Computed values

formula	case	functional	remark	result
amorphous oxide with a metal composition of In:Ga:Zn = 1:4:1	O atom (bonded to 2 In and 2 Ga; 3.13 Å from the defect) at interstitial H (charge -1; as a hydroxyl; nearest metals Ga at 2.4 Å, Ga at 2.5 Å, Ga at 2.9 Å, In at 3.1 Å and Ga at 3.3 Å)	r²SCAN	such values missed their lab check; a learned potential made the glass; metals trap two of the electrons, and in HSE06 such forms are almost never as stable as charge +1	quadrupole coupling C_Q of ¹⁷O 2.66 MHz; field-gradient asymmetry η 0.81
decomposition of adsorbed CCHCCHCC to adsorbed CCHCC and adsorbed CHC on the Ru(10-15) surface	-	harmonic transition-state theory on optB88-vdW//rev-vdW-DF2	the same calculation in rev-vdW-DF2 missed its lab check on barriers	log10 of the forward rate constant in s⁻¹ (200 °C) 3.7; log10 of the forward rate constant in s⁻¹ (300 °C) 5.3; log10 of the forward rate constant in s⁻¹ (400 °C) 6.5; log10 of the backward rate constant in s⁻¹ (300 °C, per site at unit coverages) -0.4
gas-phase silylation RuCp2 + SiH4 → Ru(SiH3)Cp + CpH	-	ωB97X-D3(BJ)	-	transition-state entropy at 298 K and 1 bar (relative to the separated reactants, singlet path, step 2 of 2) -126.7 J/(mol K); zero-point contribution to the transition-state enthalpy (relative to the separated reactants, singlet path, step 2 of 2) 1.6 kJ/mol
the reaction Rh(CH2CHCH2)2* + O* → Rh(CH2CHCH2)(CH2CHCH)* + OH* on Rh(111)	-	harmonic transition-state theory on rev-vdW-DF2	this method missed its lab check on barriers	log10 of the forward rate constant in s⁻¹ (200 °C, per site at unit coverages) -1.1; log10 of the forward rate constant in s⁻¹ (300 °C, per site at unit coverages) 1.4; log10 of the forward rate constant in s⁻¹ (400 °C, per site at unit coverages) 3.1; log10 of the backward rate constant in s⁻¹ (300 °C, per site at unit coverages) -0.5
germanium (Ge)	Li(Ge) center, q = -1, 2 unpaired spins, without phonon-carrier scattering	PBEsol (partly with r²SCAN force constants) + T-matrix and Boltzmann transport	the same calculation in r2SCAN missed its lab check on dopants that give free carriers; leaves out scattering by the defect's spin or reorientation; rough, as its electronic state depends on the k-points; the host's gap nearly or wholly closes in this functional; rough, as an atom is too loosely held to be harmonic	lattice thermal conductivity at 300 K (1e17 defects/cm³) 49.6 W/(m K); lattice thermal conductivity at 300 K (1e18 defects/cm³) 47.5 W/(m K); lattice thermal conductivity at 300 K (1e19 defects/cm³) 37.6 W/(m K); lattice thermal conductivity at 300 K (1e20 defects/cm³) 18.9 W/(m K)
Pca2₁ Hf0.25Zr0.75O2 with 3.12% Ge on the cation sites	σ = 0, single SQS configuration, Zr24Hf7GeO64	HSE06	-	mean static permittivity (at fixed strain) 24.4; static permittivity along the long axis a (at fixed strain) 20.3; static permittivity along b (at fixed strain) 26.8; static permittivity along the polar axis c (at fixed strain) 26.3
F in place of one Ti atom in the top plane of the Si/Ti-terminated C54-TiSi2(131) surface	shortest axis a, longest axis c, fluorine relaxes out of the lattice site	rev-vdW-DF2	metastable, as the impurity lies lower away from the site	height of F above the clean surface's top atoms 1.06 Å; displacement of F from the lattice site 2.06 Å; distance from F to the nearest Si 1.68 Å; Bader charge of F -0.87 e; largest displacement of a host atom 0.32 Å
cleavage of nitrogen from surface-bound CHC(CH)N, with CHCCH and N both staying adsorbed, on CoSi2(111) terminated by silicon	-	RPBE//rev-vdW-DF2	the surface itself rearranges; a much lower path may exist	activation barrier from the adsorbed reactant 1.82 eV